First-principles data

beryllium chromite (BeCr2O4) (Pnma, No. 62) by r²SCAN => volume per atom 9.0 Å³/atom
Li2MoO4 (R-3) by r²SCAN => magnetic moment 0.00 μB/atom
BaSrSnS4 (Ama2, No. 40) by r²SCAN+rVV10 => formation energy from the elements -1.66 eV atom⁻¹
La2MnRhO6 (P2_1/c, No. 14) by PBE => mass per unit volume 7.09 g/cc, energy relative to competing phases 30 meV per atom, cohesion energy 6.04 eV atom⁻¹, electronic density of states at the Fermi level N(EF) 0.24 per eV per atom
Ba4Mn3SnO12 (R-3m, No. 166) by r²SCAN+U => magnetic moment 0.00 μB/atom
Rb3LaI6 (R3, No. 146) by r²SCAN => mass per unit volume 3.54 g/cc, energy relative to competing phases 35 meV per atom, cohesion energy 3.11 eV atom⁻¹
Ac3Au3Sb4 (I-43d) by r²SCAN+rVV10 => mass per unit volume 10.40 g/cc, energy relative to competing phases -93 meV per atom, cohesion energy 4.49 eV atom⁻¹
KBr2F (P4/mmm, No. 123) by r²SCAN+rVV10 => calculated Eg^dir 1.68 eV
La2Rh3IrSi4 (Ibam, No. 72) by PBEsol => mass per unit volume 8.62 g/cc, electronic density of states at the Fermi level N(EF) 0.52 per eV per atom
MnMoBr6 (P312, No. 149) by r²SCAN+U+rVV10 => magnetic moment 0.88 μB/atom
sodium bifluoride (NaHF2) (R-3m, No. 166) by PBE => mass per unit volume 2.06 g/cc, energy relative to competing phases -53 meV per atom, cohesion energy 3.67 eV atom⁻¹ [measured: density 2.14 g/cm³]
K2ICl (P4/mmm) by r²SCAN => formation energy from the elements -1.88 eV atom⁻¹
Cu2ZnSiTe4 (I-4, No. 82) by r²SCAN => magnetic moment 0.00 μB/atom
Sr2Cu3O5 (Cmmm) by r²SCAN => mass per unit volume 5.63 g/cc, energy relative to competing phases 7 meV per atom, cohesion energy 4.65 eV atom⁻¹
KRa2CuO4 (I4/mmm, No. 139) by r²SCAN => calculated bandgap 1.53 eV
BaCu2F6 (I422, No. 97) by HSE06 => magnetic moment 0.00 μB/atom
TaNbB2O8 (I-4m2, No. 119) by r²SCAN => magnetic moment 0.00 μB/atom
Ra2AuSb (Fm-3m) by r²SCAN => mass per unit volume 8.39 g/cc, energy relative to competing phases 6 meV per atom, cohesion energy 3.23 eV atom⁻¹
LiYbSb (F-43m, No. 216), U: 5, valence: 2 by r²SCAN+U, with Yb²⁺ and U = 5 eV => position of the highest occupied 4f level (r2SCAN+U) 0.6 eV
Zr2IBrCl2 (P-1, No. 2) by r²SCAN => ion-clamped dielectric constant (r²SCAN) 11.49
potassium metaphosphate (KPO3) (Pbcm, No. 57) by r²SCAN => mass per unit volume 2.81 g/cc, energy relative to competing phases 27 meV per atom, cohesion energy 4.98 eV atom⁻¹ [measured: KPO3 (phase not stated): density 2.39 g/cm³]
Na2LiBr3 (Cmc21) by PBE => formation energy from the elements -1.56 eV atom⁻¹
NaAgC2 (P-6m2, No. 187) by r²SCAN => volume per atom 21.8 Å³/atom
NbTeSCl2 (Cm, No. 8) by r²SCAN+rVV10 => volume per atom 24.4 Å³/atom
LuIr8 (I4/mmm, No. 139) by PBE => G 153.3 GPa, Young modulus 387 GPa
LaPtSb (P4/nmm, No. 129) by PBE => mass per unit volume 9.67 g/cc, energy relative to competing phases 207 meV per atom, cohesion energy 5.13 eV atom⁻¹, electronic density of states at the Fermi level N(EF) 0.41 per eV per atom
NaBiO2 (C2/c, No. 15), non-spin-polarized by PBE => mass per unit volume 6.79 g/cc, cohesion energy 3.82 eV atom⁻¹
SrDy2O4 (Pnma, No. 62) by HSE06 (remark: 4f levels left out) => calculated Eg^dir 5.25 eV
Pb8BeMn8O11(BO3)7 (P1, No. 1) by r²SCAN+U => mass per unit volume 6.47 g/cc, energy relative to competing phases 12 meV per atom
tetragonal thallium pertechnetate by G₀W₀@r²SCAN => calculated Eg,dir − Eg (G0W0, no excitonic effects) 0.07 eV
BaRh2Ga (Pmmn, No. 59) by r²SCAN+rVV10 => mass per unit volume 7.33 g/cc, cohesion energy 4.67 eV atom⁻¹, electronic density of states at the Fermi level N(EF) 0.417 per eV per atom
Ba3PtSn (Pnma, No. 62) by r²SCAN => formation energy from the elements -0.78 eV atom⁻¹